First-principles data

vaterite-type YBO3 in #15 by r2SCAN+rVV10 → net magnetic moment 0.0 μB per atom